Calculated properties

interstitial H near the interface of Si3N4 on Si(001), 0.3 Å into the Si from interface 2, bonded to 1 N at charge +1, bonded to 1 N at charge -1
functional: HISS
remark: one site in one model; one charge is only metastable; the H stays a proton, with its electrons on the stack's own atoms; the same calculation in HSE06 missed its lab check
ε(0/-1) − E_VBM, Si: 1.53 eV

BN in F-43m, interstitial Zn
functional: r2SCAN with HSE06 band edges
remark: a lower state may be missing; the guest may have taken a host atom's site; such peaks were too low in GaN
photoluminescence peak energy for radiative recombination of a conduction-band electron with the defect in charge state +1: 0.98 eV

α-quartz SiO2(10-10) with 7.6 vicinal silanols per nm², surface O atom (bonded to Si, and to Si of the adsorbate; accepting an H bond from O; 0.2 Å below the adsorbate-free surface's top heavy atom) beside the adsorbed product of the step O-H* + SiMe3(NMe2) → O-SiMe3* + HNMe2, θ = 0.76 nm⁻²
functional: r2SCAN ΔSCF on r2SCAN+rVV10 geometries
remark: its lab check passed, but had no case like this; the product may have lower forms
O 1s XPS binding energy referred to the vacuum level of the surface before adsorption and calibrated to a single measured peak: 537.79 eV
O 1s binding energy shift relative to the substrate peak: -0.33 eV
initial-state part of BE(O 1s) − BE(substrate O 1s): -0.13 eV
relaxation contribution to the O 1s chemical shift with respect to the substrate peak: -0.20 eV

aqueous reaction CH6O6Si4 (SMILES C[Si]12O[SiH]3O[SiH](O[SiH](O3)O1)O2) + H3PO4 → CH9O10PSi4 (SMILES C[Si]1(OP(=O)(O)O)O[SiH]2O[SiH](O)O[SiH](O2)O1), undissociated species, c = 1 mol/L, pure H2O as implicit solvent only
functional: DLPNO-CCSD(T)/CBS//B3LYP-D4 plus ωB97M-V/SMD solvation
remark: checked against only a few measurements
Gibbs free energy of reaction at 25 °C: -50.7 kJ mol⁻¹